Compound, Method, Remark, Result
Ni (001) on an YTaO₄ (1̄11) substrate, r²SCAN+rVV10, this method failed a lab check: a work of adhesion's change between two substrates, W_sep 1.41 J/m²; work of adhesion W_ad (at most 2γ_metal) 1.41 J/m²; contact angle 121 deg
CoPt (001) (P4/mmm) on BaNb₇O₉ (001) (P4/mmm), r²SCAN+rVV10, -, W_sep 1.83 J/m²; minimum distance across the interface d_min 2.62 Å; contact potential 2.19 eV
LaPd₃ (111) (Pm3̄m) on Ba₂TiSi₂O₈ (100) (P4bm), r²SCAN+rVV10, this method failed a lab check: work of separation, W_sep 0.85 J/m²
Ta (100) (Im3̄m) on AlInN₂ (010) (Pmc2₁) [wurtzite (10-10)], r²SCAN+rVV10, this method failed a lab check: work of separation, W_sep 3.17 J/m²
HfN (100) (Fm3̄m) on VH₂ (110) (Fm3̄m), r²SCAN+rVV10, -, W_sep 2.56 J/m²; minimum distance across the interface d_min 2.01 Å; contact potential -1.74 eV
Te₃SeO₈ (001) (P1̄) on RuSi (110) (P2₁3), r²SCAN+rVV10, -, W_sep 1.73 J/m²; minimum distance across the interface d_min 1.64 Å; interface dipole barrier -0.71 eV
TaO₂ (110) (P4₂/mnm) on VP (101̄0) (P6₃/mmc), r²SCAN+rVV10, -, W_sep 1.31 J/m²; minimum distance across the interface d_min 1.66 Å; contact potential -0.33 eV
Bi₂Se₃ (0001) (R3̄m) on HfO₂ (101) (P4₂/nmc), r²SCAN+rVV10, -, W_sep 0.31 J/m²; minimum distance across the interface d_min 3.07 Å; interface dipole barrier -0.24 eV
Zn₂PN₃ (100) (Cmc2₁) on SrSb₂O₆ (101̄1) (P3̄1m), r²SCAN+rVV10, -, W_sep 1.57 J/m²; minimum distance across the interface d_min 1.95 Å; interface dipole barrier -0.47 eV
LaCu₂ (0001) (P6/mmm) on Co₂Si (101) (Pnma), r²SCAN+rVV10, -, W_sep 3.60 J/m²; minimum distance across the interface d_min 2.36 Å; contact potential -0.67 eV
PdGa (100) (P2₁3) on Si (100) (Fd3̄m), r²SCAN+rVV10, this method failed a lab check: work of separation, W_sep 1.90 J/m²
GeTe (112̄0) (R3m) on BaAgP (101̄2) (P6₃/mmc), r²SCAN+rVV10, -, W_sep 1.13 J/m²; minimum distance across the interface d_min 2.38 Å; interface dipole barrier 1.47 eV
MgMoN₂ (0001) (P6₃/mmc) on BN (0001) (P6₃/mmc), r²SCAN+rVV10, -, W_sep 0.18 J/m²; minimum distance across the interface d_min 2.66 Å; interface dipole barrier 1.50 eV
P63/mmc BaAgP(10-10) on P-4m2 InGaAs2(100) [zincblende (110)], r²SCAN+rVV10, -, W_sep 0.74 J/m²; minimum distance across the interface d_min 2.36 Å; interface dipole barrier -0.82 eV
P-421c Pd4S(100) on Pnma Sb2S3(100), r²SCAN+rVV10, this method failed a lab check: work of separation, W_sep 1.52 J/m²
P42/nmc ZrO2(100) on F-43m BN(110), r²SCAN+rVV10, -, W_sep 2.44 J/m²; minimum distance across the interface d_min 1.53 Å; interface dipole barrier -2.71 eV
PtCoO₂ (112̄0) (R3̄m) on Zr₃GeO₈ (101) (I4̄2m), r²SCAN+rVV10, this method failed a lab check: work of separation, W_sep 2.40 J/m²
P63/mmc Ru(0001) on Fm-3m Tl2PtCl6(111), r²SCAN+rVV10, this method failed a lab check: work of separation, W_sep 1.17 J/m²
ScGe (010) (Cmcm) on AlAs (110) (F4̄3m), r²SCAN+rVV10, this method failed a lab check: work of separation, W_sep 1.38 J/m²
In₂Se₃ (101̄0) (P6₁) on MgTi₂O₅ (001) (Cmcm), r²SCAN+rVV10, -, W_sep 0.74 J/m²; minimum distance across the interface d_min 2.10 Å; interface dipole barrier 1.85 eV
NiSb₂ (010) (Pnnm) on PtSi (011) (Pnma), r²SCAN+rVV10, -, W_sep 1.47 J/m²; minimum distance across the interface d_min 2.22 Å; contact potential -0.23 eV
In (101) on a Ta-terminated TaB₂ (0001) substrate, r²SCAN+rVV10, -, W_sep 3.21 J/m²; work of adhesion W_ad (at most 2γ_metal) 1.03 J/m²; contact angle 0 deg; interfacial distance 2.40 Å
TaRu (110) (P4/mmm) on Pd₃P₂S₈ (0001) (P3̄m1), r²SCAN+rVV10, this method failed a lab check: work of separation, W_sep 2.59 J/m²
V₃Sn (100) (Pm3̄n) on ScGe (001) (Cmcm), r²SCAN+rVV10, -, W_sep 2.86 J/m²; minimum distance across the interface d_min 2.41 Å; contact potential -0.03 eV
R-3m Sb2Te2Se(0001) on Fm-3m Cs2TeCl6(111), r²SCAN+rVV10, -, W_sep 0.20 J/m²; minimum distance across the interface d_min 3.76 Å; interface dipole barrier 0.22 eV
Ta₂N (101̄0) (P3̄1m) on CaNb₂O₆ (010) (Pbcn), r²SCAN+rVV10, this method failed a lab check: work of separation, W_sep 2.86 J/m²
AgInS₂ (103) (I4̄2d) on CuGaTe₂ (103) (I4̄2d), r²SCAN+rVV10, -, W_sep 1.46 J/m²; closest atomic contact across the interface 2.28 Å; interface dipole potential step 0.77 eV
Pm-3n Cr3Si(100) on I-42m V3S(110), r²SCAN+rVV10, -, W_sep 4.20 J/m²; minimum distance across the interface d_min 2.19 Å; contact potential 0.53 eV
ScPt₃ (110) (Pm3̄m) on PdTe (101̄0) (P6₃/mmc), r²SCAN+rVV10, -, W_sep 2.48 J/m²; minimum distance across the interface d_min 2.78 Å; contact potential -0.17 eV
WSe₂ (0001) (P6₃/mmc) on BaTiO₃ (100) (Amm2), r²SCAN+rVV10, -, W_sep 0.51 J/m²; minimum distance across the interface d_min 2.94 Å; interface dipole barrier -0.37 eV
PbSe (110) (Fm3̄m) on Si₃Ge (112) (P4̄m2) [diamond structure (110)], r²SCAN+rVV10, -, W_sep 1.25 J/m²; minimum distance across the interface d_min 2.32 Å; interface dipole barrier -0.70 eV
As₂Te₃ (001) (C2/m) on PdSe (100) (P4₂/mbc), r²SCAN+rVV10, -, W_sep 0.72 J/m²; minimum distance across the interface d_min 2.37 Å; interface dipole barrier -0.85 eV